Calculated properties

1. HfNi4Ga (Cmmm): SevenNet-0 (machine-learned potential) G$_{VRH}$ 68.21 GPa, isotropic Young's modulus in the Voigt–Reuss–Hill (VRH) scheme 181.6 GPa, isotropic Poisson ratio (VRH) 0.331, polycrystalline longitudinal sound velocity 5.172 km s⁻¹, polycrystalline shear wave velocity 2.598 km s⁻¹, Θ$_D$ (elastic) 366.8 K
2. Au5 Ca1 Zn1 (I$\bar{4}$m2): PET-OMat-S (machine-learned potential) heat of formation -0.4 eV atom⁻¹